Simulation summary

Within hybrid DFT (HSE06), the ($\mathrm{Al_{Si}}$ + $\mathrm{H_{i}}$) complex in α-quartz SiO$_{2}$ (charge +1, spin 1/2, about C1 symmetry, nucleus: O with 1 Si at 1.61 Å and 1 Al at 1.69 Å, 2.65 Å from the atom with the most spin) (remark: HSE06, which gave the structure, may spread the hole too far) is found to have an a$_{iso}$(¹⁷O) of -15.3 MHz, an anisotropic ¹⁷O hyperfine coupling constant b (A∥ = a + 2b) of -40.3 MHz, a quadrupolar coupling constant χ of oxygen-17 of 5.03 MHz, an EFG asymmetry parameter η of 0.30, a local spin population from Voronoi analysis of 0.244 electrons and a l = 0 projected spin population in the atom's PAW sphere of 0.004 electrons. Sc on Hf's site in monoclinic HfO2 [P21/c] (charge 0, spin 1/2, about C1 symmetry, nucleus: O with 2 Hf at 2.14 to 2.23 Å and 1 Sc at 2.19 Å, with the most spin) was studied in hybrid DFT (HSE06) (remark: a lower, rearranged state exists), where its a$_{iso}$(¹⁷O) equals -44.4 MHz, its anisotropic ¹⁷O hyperfine coupling constant b (A∥ = a + 2b) equals -122 MHz, its quadrupolar coupling constant χ of oxygen-17 equals -14.4 MHz, its EFG asymmetry parameter η equals 0.09, its local spin population from Voronoi analysis equals 0.825 electrons and its l = 0 projected spin population in the atom's PAW sphere equals 0.012 electrons.